compound & symmetry & method & result \\
\hline
CaHgGa₂Cl₈ & R3̄ & r2SCAN+rVV10 & number of 5d electrons per mercury atom in filled states 10; mercury 5d band centre (filled states only, valence band top at zero) -3.87 eV; number of 4s electrons per gallium atom in filled states 0.8; gallium 4s band centre (filled states only, valence band top at zero) -9.82 eV; number of 4p electrons per gallium atom in filled states 1.5; number of 3p electrons per chlorine atom in filled states 5.5 \\
Ca₂Rh₃CuSb₄ & P4̄m2 & r2SCAN meta-GGA & number of 4d electrons per rhodium atom in filled states 8.6; E_F-referenced center of mass of the occupied Rh 4d partial DOS -2.61 eV; number of 3d electrons per copper atom in filled states 9.8; E_F-referenced center of mass of the occupied Cu 3d partial DOS -3.23 eV; number of 5s electrons per antimony atom in filled states 1.6; E_F-referenced center of mass of the occupied Sb 5s partial DOS -10.10 eV \\
Rb₂Re₃Se₆ & C2/c & r2SCAN+rVV10 & number of 4p electrons per rubidium atom in filled states 6.0; rubidium 4p band centre (filled states only, valence band top at zero) -11.41 eV; number of 5d electrons per rhenium atom in filled states 5.6; rhenium 5d band centre (filled states only, valence band top at zero) -3.38 eV; number of 4p electrons per selenium atom in filled states 4.5; selenium 4p band centre (filled states only, valence band top at zero) -3.09 eV \\
TaNbAu₂ & Pmma & r2SCAN meta-GGA & number of 5d electrons per tantalum atom in filled states 4.0; E_F-referenced center of mass of the occupied Ta 5d partial DOS -2.16 eV; number of 4d electrons per niobium atom in filled states 4.3; E_F-referenced center of mass of the occupied Nb 4d partial DOS -2.13 eV; number of 5d electrons per gold atom in filled states 9.6; E_F-referenced center of mass of the occupied Au 5d partial DOS -5.01 eV \\
MgAgZn₂ & P4mm & r2SCAN meta-GGA & number of 4d electrons per silver atom in filled states 9.9; E_F-referenced center of mass of the occupied Ag 4d partial DOS -5.63 eV; number of 3d electrons per zinc atom in filled states 10; E_F-referenced center of mass of the occupied Zn 3d partial DOS -7.98 eV \\
C₆H₂K₂N₂O₄ & Pnma & r2SCAN+rVV10 & number of 3p electrons per potassium atom in filled states 6.0; potassium 3p band centre (filled states only, valence band top at zero) -11.09 eV; number of 2p electrons per carbon atom in filled states 2.4; carbon 2p band centre (filled states only, valence band top at zero) -5.47 eV; number of 2p electrons per oxygen atom in filled states 4.8; oxygen 2p band centre (filled states only, valence band top at zero) -2.33 eV \\
MnFeIrSi & F4̄3m & r2SCAN meta-GGA & number of 3d electrons per manganese atom in filled states 5.7; E_F-referenced center of mass of the occupied Mn 3d partial DOS -3.04 eV; number of 3d electrons per iron atom in filled states 7.0; E_F-referenced center of mass of the occupied Fe 3d partial DOS -1.97 eV; number of 5d electrons per iridium atom in filled states 8.1; E_F-referenced center of mass of the occupied Ir 5d partial DOS -4.19 eV \\
TlIn2VCl6 & P21/c & r2SCAN+U+rVV10 & number of 6s electrons per thallium atom in filled states 1.9; thallium 6s band centre (filled states only, valence band top at zero) -4.22 eV; number of 6p electrons per thallium atom in filled states 0.8; number of 5s electrons per indium atom in filled states 1.8; indium 5s band centre (filled states only, valence band top at zero) -2.23 eV; number of 5p electrons per indium atom in filled states 0.9 \\
RbPbIn₂Br₅ & Cmc2₁ & r2SCAN+rVV10 & number of 4p electrons per rubidium atom in filled states 6.0; rubidium 4p band centre (filled states only, valence band top at zero) -10.81 eV; number of 6s electrons per lead atom in filled states 2.0; lead 6s band centre (filled states only, valence band top at zero) -7.34 eV; number of 6p electrons per lead atom in filled states 1.4; number of 5s electrons per indium atom in filled states 1.9 \\
Hf₂Pt₂Sn & P4/mbm & r2SCAN meta-GGA & number of 5p electrons per tin atom in filled states 2.9; E_F-referenced center of mass of the occupied Sn 5p partial DOS -3.78 eV \\
K₃Ac₃PuSe₈ & R3̄m & r2SCAN+rVV10 & number of 5f electrons per plutonium atom in filled states 5.0; plutonium 5f band centre (filled states only, valence band top at zero) -1.15 eV; number of 4p electrons per selenium atom in filled states 4.7; selenium 4p band centre (filled states only, valence band top at zero) -1.26 eV \\
Cs₃BaGe₂Cl₉ & P3̄m1 & r2SCAN+rVV10 & number of 5p electrons per cesium atom in filled states 6.0; cesium 5p band centre (filled states only, valence band top at zero) -8.17 eV; number of 5p electrons per barium atom in filled states 6.0; barium 5p band centre (filled states only, valence band top at zero) -12.40 eV; number of 4s electrons per germanium atom in filled states 1.9; germanium 4s band centre (filled states only, valence band top at zero) -6.24 eV \\